At the BEEF-vdW on rescaled rev-vdW-DF2 geometries level, a single Pt_Si defect 4.5 Å beneath the Si-terminated IrSi(011) surface (lattice constants ordered b < a < c) (remark: the same calculation in rev-vdW-DF2 missed its lab check on pure metals; a whole plane shifted sideways, so it may depend on the slab's size) shows a substitution energy (Pt taken from solid Pt, Si returned to solid Si) of 3.03 eV.
According to r2SCAN+rVV10, CO on hydroxylated wz-ZnO(10-10) (3.0 terminal OH, 3.0 bridging OH, 3.0 H2O per nm²) (molecular adsorbate, areal density 0.75 nm⁻²) (remark: at best metastable, as a reacted form is lower in r2SCAN+rVV10) has a shortest nonbonded distance from adsorbate C to surface Zn of 3.23 Å and a largest change in C-O bond length on adsorption of 0.000 Å.